WC predicts that Mg3Zn5O8 (space group Pm) (+2% biaxial strain in the (001) plane) has a strain energy Es of 2.695 meV atom⁻¹ and an average in-plane normal stress (+ tensile, − compressive) of 1.734 GPa.

PBE gives Zn3SSeTe (space group P3m1) a bulk modulus B0 of 54 GPa.

r²SCAN gives a two-dimensional structure of boron nitride (remark: without LO-TO splitting) a maximum zone-center phonon frequency (no LO-TO splitting) of 1371 1/cm.

PBE gives TiVMn (space group Imma) an average DOS within approximately ±0.2 eV of the Fermi level of 0.613 states/eV per atom.

PET-MAD-S 1.6 (machine-learned potential) gives Ir2ZnSi2 (space group P-3m1) an elastic modulus C44 of 72.09 GPa.

PET-OMAD-S (machine-learned potential) gives ordered CdS0.5Se0.5 (space group P4/mmm) a volume of 21.1 A^3/atom.

PBEsol predicts that ordered Si2.5Ge0.5N4 (space group Pm) (-0.75% [100] uniaxial strain) has a maximum distance from N to its first-shell neighbors of 1.831 Å and a mean ε_trans of 0.209 %.

PBE gives PtAuHg2Ge2 (space group R-3m) a lattice parameter a of 4.347 Å, a ρ_calc of 11.67 g cm⁻³ and an average nearest-neighbor distance ⟨dNN⟩ of 2.730 Å.

PBE gives KAgPdBr4 (space group Pmmm) a lowest zone-center optical phonon frequency (negative if imaginary) of -36.12 1/cm.

PET-OMAD-S (machine-learned potential) predicts that ordered SnS0.25Se0.75 (space group Pmm2) (remark: doubtful: it includes the strain energy of another functional's geometry) has a formation energy from the elements of -0.44 eV per atom.

PBE+D3(BJ) predicts that Ge3As4 (space group P63/m) (remark: doubtful: it includes the strain energy of another functional's geometry) has a formation energy from the elements of 0.26 eV per atom.

PBEsol gives TiC2O6 (space group C2) (remark: doubtful) a hole effective mass (harmonic mean over directions) of 2.450 mₑ.

PET-OMAD-S (machine-learned potential) predicts that HfW2N3 (space group P-3m1) has a formation energy from the elements of -0.60 eV per atom.

LDA predicts that a two-dimensional structure of Pb3BiSb5Te12 has a VBM depth below vacuum of 5.44 eV.

PBE predicts that RuCo2Al (space group Fm-3m) has a volume of 12.6 A^3/atom.

r²SCAN gives hexagonal hafnium diboride (+2.4% (0001) biaxial strain) an average DOS within approximately ±0.2 eV of the Fermi level of 0.106 states/eV per atom, a strain energy Es of 20.90 meV atom⁻¹ and an average in-plane normal stress (+ tensile, − compressive) of 13.61 GPa.